{"compound": "Ru3Ir", "space_group": "R-3m", "method": "PBEsol", "electronic DOS in a window of about ±0.2 eV centered on the Fermi energy [states/eV per atom]": 0.968, "average band velocity magnitude at E_F [10⁵ m/s]": 6.302, "direction-averaged Drude plasma frequency [eV]": 9.696, "intraband plasma frequency ω_p (E ∥ ab) [eV]": 10.02, "c-axis unscreened plasma energy [eV]": 9.012, "ρ_0λ averaged over transport directions [10⁻¹⁶ Ω m²]": 3.978}
{"compound": "Nb2CN", "space_group": "P3m1", "system": "(0001) biaxial strain, ε = +3%", "method": "r2SCAN+rVV10", "electronic DOS in a window of about ±0.2 eV centered on the Fermi energy [states/eV per atom]": 0.552, "average band velocity magnitude at E_F [10⁵ m/s]": 4.660}